Calculated properties

With DFT (PBEsol), we obtain for the (100) surface plane of Ir$_4$Ru [I4/m] (15.1 Å film) a work function φ of 5.19 eV.
With r2SCAN+rVV10, we obtain for the (311) surface of ScRh3 [Pm-3m] (3.5 Å film) a work function φ of 4.08 eV.